Calculated properties

Nb3SnS8 in Imm2 by DFT (PBE) (remark: doubtful) => density of states within about 0.4 eV of the Fermi level 0.572 states/eV per atom
Pd4Te7S in R3 by DFT (PBEsol) => density of states within about 0.4 eV of the Fermi level 0.579 states/eV per atom
AuCuSn2 in P312, substitutional Ag on the Cu site (site 1 of 3), 16.7% Ag by r2SCAN meta-GGA => density of states within about 0.4 eV of the Fermi level 0.338 states/eV per atom
PtSTe in P3m1 by DFT (PBE) => density of states within about 0.4 eV of the Fermi level 0.276 states/eV per atom
TiRu2Al in P4/mmm, Ag substituting for Ru, 12.5% Ag by r2SCAN meta-GGA (remark: doubtful) => density of states within about 0.4 eV of the Fermi level 0.253 states/eV per atom
HfZr2Nb3N6 in Pm by DFT (PBEsol) => density of states within about 0.4 eV of the Fermi level 0.326 states/eV per atom
AuAg7 in Pmm2 by DFT (PBEsol) => density of states within about 0.4 eV of the Fermi level 0.284 states/eV per atom
GeSi4C in P3m1 by r2SCAN meta-GGA => density of states within about 0.4 eV of the Fermi level 0.106 states/eV per atom